Sr2AlNbO6 (Fm-3m)
functional: HSE
calculated band gap: 4.61 eV